{"compound": "Y3ZrIn4", "space_group": "P4/mmm, #123", "method": "DFT-r2SCAN", "net spin moment [μ_B/atom]": 0.10}